First-principles data

Formula	Space group	Functional	Lowest Γ-point phonon frequency excluding acoustic modes (imaginary reported as negative) [cm-1]
FePb2	P42/mnm	PET-OMat-S (machine-learned potential)	19.26
Hg2AsI	R3m	SevenNet-0 (machine-learned potential)	25.24